DFT results

| Formula | Case | Functional | Remark | Result |
|---|---|---|---|---|
| H-terminated Si(001)-(2×1) | band of the Si-H stretch of SiH bonded to three Si (one mode per cell) at the reacting site before the step BH3(g) + H* → BH2* + H2(g) (at a surface Ge atom next to Si), cell area 2.4 nm² | r²SCAN+rVV10 | - | ν̃_harm 2157 cm-1; band position with Morse anharmonic correction 2076 cm-1; harmonic wavenumber with deuterium substituted for hydrogen 1552 cm-1 |
| gas-phase dissociative electron attachment e⁻ + CuH(vtms) → Cu(vtms)⁻ (as loosely held pieces) + H | vtms: vinyltrimethylsilane | ωB97M-V//ωB97X-D3(BJ) | not checked against measurements | reaction threshold energy from thermochemistry at 0 K 2.60 eV |
| adsorbate-free Ru(0001) | S atom (bonded to 2 H, and to 2 Ru of the surface) of intact adsorbed H2S, adsorbate coverage of 0.99 per nm² | PBEsol ΔSCF on r²SCAN+rVV10 geometries | at best metastable, as a reacted form is lower | sulfur 2p3/2 electron binding energy below the Fermi level after calibration against a single experimental peak 164.15 eV |
| addition channel of the gas-phase MoO2Br2 + N2H4 reaction leading to MoO(NH2NH)(OH)Br2 | - | transition-state theory with Eckart tunneling on PW6B95-D3(BJ)//ωB97X-D3(BJ) | not checked against measurements; may be far slower at low pressure | log10(k∞/cm³ molecule⁻¹ s⁻¹) at 100 °C -22.6; log10(k∞/cm³ molecule⁻¹ s⁻¹) at 200 °C -21.1; log10(k∞/cm³ molecule⁻¹ s⁻¹) at 300 °C -20.1; log10(k∞/cm³ molecule⁻¹ s⁻¹) at 400 °C -19.3 |